Compound	Space group	Case	Method	Remark	ω$_{max}$(Γ) [cm⁻¹]
C$_{14}$H$_{12}$N$_{2}$O$_{4}$	#2	under 6 GPa pressure	PET-OMAD-S+D3(BJ) (machine-learned potential)	without LO-TO splitting	3166
Ba$_{3}$SiF$_{2}$	#71	-	PET-MAD-S 1.6 (machine-learned potential)	without LO-TO splitting	231
C$_{5}$H$_{3}$At$_{2}$N	#42	-	rVV10	without LO-TO splitting	3121
SrB$_{2}$PbO$_{6}$	#148	-	MACE-MPA-0 (machine-learned potential)	without LO-TO splitting	1119
MgLuCu2	Fm-3m	-	PBEsol	without LO-TO splitting	244
Cr$_{3}$Sn	#223	-	HSE06	without LO-TO splitting	309
alpha-hafnium metal	-	-	r2SCAN	without LO-TO splitting	93
C20H14F4O4	P-1	at 1 GPa	rVV10	without LO-TO splitting	3180